Calculated properties

When polar orthorhombic (Pca21) HfO2 with Si on 6.25% of the cation sites ((001) film at 0% biaxial strain, one quasi-random Hf30Si2O64 cell) is calculated with r²SCAN+rVV10, the Si effective coordination number is 5.3, the average bond distance of Si to its bonded neighbors is 1.803 Å, the Hf effective coordination number is 6.4, the average bond distance of Hf to its bonded neighbors is 2.116 Å, the O effective coordination number is 3.1 and the average bond distance of O to its bonded neighbors is 2.080 Å. We ran r²SCAN+rVV10 on P21/c Hf0.5Zr0.5O2 with 6.25% of the cations replaced by Si (epitaxially strained to the (111) plane of the polar phase at -1% biaxial strain, in its own lowest-energy orientation, single Hf15Zr15Si2O64 SQS) (remark: the monoclinic phase is strongly distorted) and found that its Si effective coordination number is 4.8, its average bond distance of Si to its bonded neighbors is 1.742 Å, its Hf effective coordination number is 6.2, its average bond distance of Hf to its bonded neighbors is 2.111 Å, its Zr effective coordination number is 6.2 and its average bond distance of Zr to its bonded neighbors is 2.120 Å.